{"formula": "Re", "sg": "Pm-3n", "xc": "PBEsol", "density of states within about 0.2 eV of the Fermi level [states/eV per atom]": 1.035}
{"formula": "HfTiNbN3", "sg": "I4mm", "xc": "r2SCAN", "density of states within about 0.2 eV of the Fermi level [states/eV per atom]": 0.339, "Drude plasma energy (mean over directions) [eV]": 7.141, "Drude plasma energy (in the basal plane) [eV]": 8.644, "Drude plasma energy (along c) [eV]": 1.880, "resistivity times mean free path, ρλ (mean over directions) [10⁻¹⁶ Ω m²]": 8.065, "resistivity times mean free path, ρλ (in the basal plane) [10⁻¹⁶ Ω m²]": 5.550}
{"formula": "Ru3Al5", "sg": "P2/m", "xc": "PBEsol", "density of states within about 0.2 eV of the Fermi level [states/eV per atom]": 0.472, "shear modulus (Hill average) [GPa]": 57.73, "Young's modulus (Hill average) [GPa]": 149.8, "Poisson's ratio (Hill average)": 0.297, "longitudinal speed of sound in a polycrystal [km/s]": 5.771, "transverse speed of sound in a polycrystal [km/s]": 3.098}
{"formula": "CuInGeO4", "sg": "I-4", "xc": "r2SCAN", "density of states within about 0.2 eV of the Fermi level [states/eV per atom]": 0.619}
{"formula": "ZrMoZn4", "sg": "F-43m", "case": "-0.5% biaxial strain in the (111) plane", "xc": "rMS-RPBEl", "density of states within about 0.2 eV of the Fermi level [states/eV per atom]": 0.443, "energy relative to the unstrained cell [meV/atom]": 1.111, "mean in-plane stress, positive in tension [GPa]": -1.335}
{"formula": "Sr2NbO4", "sg": "I4/mmm", "case": "+2% uniaxial strain along [110], other dimensions held", "xc": "PBEsol", "density of states within about 0.2 eV of the Fermi level [states/eV per atom]": 0.413, "energy relative to the unstrained cell [meV/atom]": 3.614, "uniaxial stress, positive in tension [GPa]": 3.910}
{"formula": "InGa3PSb3", "sg": "P3m1", "case": "-3% uniaxial strain along [1-100]", "xc": "r2SCAN", "density of states within about 0.2 eV of the Fermi level [states/eV per atom]": 0.068, "energy relative to the unstrained cell [meV/atom]": 6.314, "uniaxial stress, positive in tension [GPa]": -2.409}
{"formula": "La4PAsSb2", "sg": "P2/m", "case": "+1% uniaxial strain along [001], other dimensions held", "xc": "HSE06", "density of states within about 0.2 eV of the Fermi level [states/eV per atom]": 0.057, "energy relative to the unstrained cell [meV/atom]": 1.076, "uniaxial stress, positive in tension [GPa]": 1.105}
{"formula": "Ti4ZnSiC2", "sg": "P-6m2", "xc": "PBEsol", "density of states within about 0.2 eV of the Fermi level [states/eV per atom]": 0.526, "shear modulus (Hill average) [GPa]": 98.68, "Young's modulus (Hill average) [GPa]": 243.3, "elastic constant C11 [GPa]": 304.9, "elastic constant C12 [GPa]": 83.52, "elastic constant C13 [GPa]": 78.57}
{"formula": "PdAg5", "sg": "Cmmm", "case": "+2.4% biaxial strain in the (100) plane, other dimensions held", "xc": "HSE06", "density of states within about 0.2 eV of the Fermi level [states/eV per atom]": 0.213, "energy relative to the unstrained cell [meV/atom]": 12.13, "mean in-plane stress, positive in tension [GPa]": 4.332}
{"formula": "Ti2AlN", "sg": "R-3m", "xc": "BEEF-vdW", "density of states within about 0.2 eV of the Fermi level [states/eV per atom]": 0.466, "mean Fermi velocity [10⁵ m/s]": 3.204, "Drude plasma energy (mean over directions) [eV]": 3.528, "Drude plasma energy (in the basal plane) [eV]": 3.513, "Drude plasma energy (along c) [eV]": 3.557, "resistivity times mean free path, ρλ (mean over directions) [10⁻¹⁶ Ω m²]": 15.78}
{"formula": "Ni2CuGa3", "sg": "P-3m1", "case": "on the lattice of Ni2CuAl3", "xc": "LDA", "density of states within about 0.2 eV of the Fermi level [states/eV per atom]": 0.285}
{"formula": "Ta2Se", "sg": "P4/nmm", "case": "+1.6% uniaxial strain along [100]", "xc": "rVV10", "density of states within about 0.2 eV of the Fermi level [states/eV per atom]": 0.674, "energy relative to the unstrained cell [meV/atom]": 2.390, "uniaxial stress, positive in tension [GPa]": 2.502}
{"formula": "CuInSb", "sg": "P3m1", "case": "on the lattice of AuInSb", "xc": "MS2", "density of states within about 0.2 eV of the Fermi level [states/eV per atom]": 0.460, "mean Fermi velocity [10⁵ m/s]": 9.538}
{"formula": "Mo2IrSi3", "sg": "P4/mmm", "xc": "BEEF-vdW", "density of states within about 0.2 eV of the Fermi level [states/eV per atom]": 0.637}
{"formula": "Hf2Ta3Pt", "sg": "R-3m", "xc": "r2SCAN+SOC", "density of states within about 0.2 eV of the Fermi level [states/eV per atom]": 0.683}
{"formula": "Sc6O", "sg": "P-31m", "case": "at 0.5 GPa", "xc": "WC", "density of states within about 0.2 eV of the Fermi level [states/eV per atom]": 1.535}
{"formula": "Fe6AlGe", "sg": "P4/mmm", "xc": "HSE06", "remark": "doubtful: it relaxed to a cell whose proportions differ from the given one's by over 8%", "density of states within about 0.2 eV of the Fermi level [states/eV per atom]": 0.448, "spin polarisation near the Fermi level [%]": -48.63, "largest spin moment on one atom [μB]": 3.135}
{"formula": "Mo4AuC2As", "sg": "P-6m2", "case": "on the lattice of Ta4AuC2As", "xc": "optB88-vdW", "density of states within about 0.2 eV of the Fermi level [states/eV per atom]": 0.676}
{"formula": "WCo8", "sg": "I4/mmm", "xc": "r2SCAN", "density of states within about 0.2 eV of the Fermi level [states/eV per atom]": 1.035, "spin polarisation near the Fermi level [%]": -31.56, "largest spin moment on one atom [μB]": 1.758}
{"formula": "Hf3TaCN3", "sg": "Pmm2", "xc": "PBEsol", "remark": "doubtful: the k-mesh, or the interpolation on it, may be too coarse", "density of states within about 0.2 eV of the Fermi level [states/eV per atom]": 0.296}
{"formula": "Hf4Nb4InSn", "sg": "Cmmm", "xc": "optB86b-vdW", "density of states within about 0.2 eV of the Fermi level [states/eV per atom]": 0.852}
{"formula": "InSn", "sg": "I4_1/amd", "xc": "HSE06", "density of states within about 0.2 eV of the Fermi level [states/eV per atom]": 0.469, "mean Fermi velocity [10⁵ m/s]": 11.35}
{"formula": "CuGePTe", "sg": "R3m", "xc": "HSE12s", "density of states within about 0.2 eV of the Fermi level [states/eV per atom]": 0.217, "mean Fermi velocity [10⁵ m/s]": 4.397}